WC run on magnesium germanium nitride [R-3m], under uniaxial strain of +0.5% in the [1-100] direction finished: volume = 9.8 Å³ per atom
PBEsol run on LuBaTe2Cl [P4/mmm] finished: elastic Debye temperature = 201.8 K
HSE06 run on PtCdBa [P4/nmm], (001)-plane biaxial strain: +2.4% finished: density of states within about 0.2 eV of the Fermi level = 0.208 states/eV per atom
vdW-DF-cx run on PbPd2 [P6_3/mmc] (remark: doubtful: the average over energy may be far from the value at the Fermi level itself, and can even change the other way) finished: density of states within about 0.2 eV of the Fermi level = 0.523 states/eV per atom